trigonal Ti3TaIn2C2 in P3m1 / DFT-LDA / mean density of states in a window of roughly ±0.2 eV centred on E_F: 0.372 states/eV per atom
orthorhombic MnMoPtNi in Pmmm / MACE-MPA-0 (machine-learned potential) (remark: without LO-TO splitting) / highest phonon wavenumber at q = 0 (without LO–TO splitting): 229 1/cm
orthorhombic TiTaMoCo in Imm2 / vdW-DF-cx (remark: doubtful: it includes the strain energy of another functional's geometry) / formation energy per atom: -0.1 eV/atom
CdZn4S3Se2 in I-4m2 / r²SCAN / m_e*: 0.16 m_e
trigonal AgCo4Ni3 in P3m1, biaxial ε_∥ = -1.5%, (0001) plane / HSE (remark: doubtful: the run may have ended in a false, metastable or unconverged electronic or spin state) / mean density of states in a window of roughly ±0.2 eV centred on E_F: 0.251 states/eV per atom / spin polarisation near the Fermi level: -17.44 % / maximum atom-resolved spin moment: 2.147 Bohr magnetons
tetragonal WPt5 in P4/mmm, under 8 GPa / r²SCAN / lattice constant a: 2.738 Å / unit-cell edge length c: 11.97 Å / mass density: 21.45 g/cm³ / mean nearest-neighbour (NN) spacing: 2.731 Å / smallest first-neighbour distance of platinum: 2.724 Å / longest Pt bond length in the first coordination shell: 2.838 Å
Mn2Co3Si in P63/mmc / r²SCAN / net magnetic moment μ: 2.1 Bohr magnetons per atom
hexagonal Zr6CuTe2 in P-62m / PET-MAD-S 1.6 (machine-learned potential) (remark: without LO-TO splitting) / highest phonon wavenumber at q = 0 (without LO–TO splitting): 224 1/cm